{"compound": "Ta3Nb4C7", "space_group": "R-3m", "method": "r2SCAN", "lattice constant a [Å]": 3.163, "lattice constant c [Å]": 54.26}